r²SCAN predicts that LaAg2Zn10 [Fmmm] has an imaginary dielectric function ε_2 (interband only) at 3 eV of 10 and an imaginary dielectric function ε_2 (interband only) at 5 eV of 4.9.

r²SCAN predicts that CaAg2Ge [Cmc21] has a cell volume per atom of 20.6 A^3/atom.

r²SCAN+rVV10 gives Ca2InGaTe5 [Cmc21] a hull distance of 68 meV per atom, a cohesive energy per atom of 3.53 eV atom⁻¹, a volumetric mass density of 5.42 g cm⁻³ and a formation energy with SOC of -1.005 eV atom⁻¹.

r²SCAN predicts that Ba2TaNbO6 [Fm-3m] has a max. atomic-sphere spin moment m_s of 0.17 μ_B.

r²SCAN+U gives Na3Cd2FeO6 [C2/m] an average spin moment m_s per Fe site including the moments it induces of 3 μ_B.

r²SCAN predicts that TaW4Mo3 [Pmmm] has a real relative permittivity (n² − k²) at 633 nm of -0.40 and an imaginary permittivity ε″ at 633 nm of 27.

r²SCAN+rVV10 predicts that C13H11NO5 [P-1] has a m_e* (2° from [1−11]) of 3.6 m0, a m_e* (15° from [110]) of 14 m0 and a m_e* (19° from [1−1−1]) of 15 m0.

r²SCAN gives the 121Sb nuclear gamma resonance (NGR) spectrum of Li4Ti3V3Sb2O16 [P1] a site-averaged isomer shift δ_IS (rel. to InSb) of -7.03 mm/s.

r²SCAN gives Cs2Pa3OsO12 [R-3m] a cell volume per atom of 19.3 A^3/atom.

r²SCAN gives NiPdZn4 [C2/m] an imaginary dielectric function ε_2 (interband only) at 3 eV of 15 and an imaginary dielectric function ε_2 (interband only) at 5 eV of 7.3.

HSE06 gives Rb2Li5B7O14 [Ama2] a computed smallest direct gap of 6.40 eV and a computed electronic band gap E_g with SOC included of 6.14 eV.

r²SCAN predicts that SrMoMnP2 [I-4m2] has a real relative permittivity (n² − k²) at 633 nm of 4.3 and an imaginary permittivity ε″ at 633 nm of 15.

r²SCAN+U+rVV10 predicts that VBrCl3 [P21/m] has a hull distance of 103 meV per atom and a volumetric mass density of 2.66 g cm⁻³.

r²SCAN gives LaNi6Si4 [P-6m2] a mean imaginary part of the interband dielectric function from 800 to 2500 nm of 33.

r²SCAN predicts that the 121Sb Mössbauer spectrum of CaPd6Sb [P4/mmm] has a chemical isomer shift of antimony with respect to InSb of 0.41 mm/s, a quadrupolar coupling constant at the Sb nucleus of 1.29 mm/s, a zz component of the Sb electric-field-gradient tensor in its principal axis system of -2.94 ×10²¹ V/m² and an EFG asymmetry parameter η at the Sb site of 0.00.

r²SCAN predicts that AgPt2Te3 [P-3m1] has a shear modulus of elasticity of 19.9 GPa, an E of 52.8 GPa, a Poisson ratio of 0.33, a volumetric mass density of 9.92 g cm⁻³, a B of 49.1 GPa and an elastic anisotropy index Aᵁ of 1.9.

r²SCAN+rVV10 predicts that CuBr3 [P-1] has a real relative permittivity (n² − k²) at 633 nm of -1.9 and an imaginary permittivity ε″ at 633 nm of 7.9.

r²SCAN predicts that Hf2ZnIn [P4/mmm] has a real relative permittivity (n² − k²) at 633 nm of 0.16 and an imaginary permittivity ε″ at 633 nm of 16.

r²SCAN+rVV10 predicts that HgIF [P21/m] has a zz component of the I electric-field-gradient tensor in its principal axis system of -49.7 ×10²¹ V/m², an EFG asymmetry parameter η at the I site of 0.12, an unsigned quadrupole coupling constant (QCC) of I of 827 MHz, a max. NQR freq. (I) of 247 MHz, a zz component of the F electric-field-gradient tensor in its principal axis system of 6.26 ×10²¹ V/m² and an EFG asymmetry parameter η at the F site of 0.15.

r²SCAN predicts that Mn2Fe3Zn [P4/mmm] has an unscreened free-carrier plasma energy ħω_p of 3.29 eV, a smallest principal Drude plasma energy ħω_p of 2.52 eV, a lowest plasmon energy of 12.48 eV, a Q_LSP (−ε′/ε″) at 633 nm of 0.27, a solar absorptance α_s (opaque) of 37 % and a T_vis of a 10 nm film of 20 %.

r²SCAN gives Na3ZrV2S6 [C2/m] a m_e* (9° from [10−1]) of 14 m0 and a b-axis electron effective mass of 24 m0.

r²SCAN predicts that AlTa4S8 [F-43m] has an Al 3p contribution to N(E_F) in states per eV per Al atom of 0.094, a Ta 5d contribution to N(E_F) in states per eV per Ta atom of 1.11 and a S 3p contribution to N(E_F) in states per eV per S atom of 0.087.

r²SCAN predicts that Ti2RuIr [P4/mmm] has a CIELAB lightness of 79, a color coordinate a* of 1, a CIE b* of -3 and a C*_ab of 3.

r²SCAN predicts that GdBi2O4F [P4/mmm] has an AFM–PM transition temperature T_N of 1.3 K, a magnetic ordering temperature in the mean-field approximation of 3.2 K, a θ_CW of -5.6 K, a spin wave (SW) bandwidth W_SW of 0.24 meV, a maximum spin-wave velocity of 0.089 km/s and a minimum spin-wave velocity of 0.04 km/s.